We ran GFN1-xTB (tight binding) on ordered Si0.5Ge0.5 (space group P63/mmc) and found that its electronic DOS in a window of about ±0.2 eV centered on the Fermi energy is 0.488 states/eV per atom, its mean Fermi speed is 6.332 10⁵ m/s and its structural energy difference relative to the Imm2 form is 377.3 meV per atom.